Simulation summary

HgCd₂O₃(101̄0) (R3̄m) (d_slab = 5.9 Å) was studied in DFT-HSE06 (remark: doubtful: it includes the strain energy of another functional's geometry), where its surface energy per unit area equals 0.57 J m-2. Within DFT-r2SCAN, substitutional Sb on the Te site (Sb_Te) (site 2 of 3) in Cd₆SSe₂Te₃ (Cm) (dopant: Sb, 11.1%) is found to have a theoretical largest E_g near the Fermi energy of 0.528 eV and a theoretical energy gap between occupied and unoccupied states of 0.000 eV. MnZr₆S₂ (P31m) was studied in HISS, where its largest local magnetic moment (spin contribution) equals 3.252 μ_B. FeRu3Al12 (Amm2) was studied in B1WC (remark: doubtful: it includes the strain energy of another functional's geometry), where its enthalpy of mixing ΔH_mix from the P42/mnm end members FeAl₃ and RuAl₃ equals 3.993 meV/atom. A neutral missing O atom (Va_O) (next to 2 Al, 1 V and 1 Zn) in AlVZnO₄ (Imma) (cell size N_atoms = 28) was studied in HSE12, where its cell spin magnetic moment equals 8 μ_B and its largest local magnetic moment (spin contribution) equals 1.666 μ_B. W3ReSSe7 (P1) was studied in SCAN+rVV10 (remark: doubtful: the cell's symmetry or starting geometry may have kept it from a lower structure), where its electronic density of states near the Fermi level (within about 0.4 eV) equals 0.198 states/eV per atom. Within DFT-r2SCAN, a neutral Zr interstitial (Zrᵢ) in Zr₆MgN (P1̄) (cell size N_atoms = 24) is found to have an electronic density of states near the Fermi level (within about 0.4 eV) of 0.897 states/eV per atom. Within DFT-r2SCAN, Ni₇Pt₅(001) (C2/m) (d_slab = 16.4 Å) (remark: doubtful) is found to have an E_vac − E_F of 5.05 eV.